{"compound": "PdNi4", "space_group": "#166", "system": "spin polarization neglected", "method": "PBEsol", "volume [Å³/atom]": 11.3}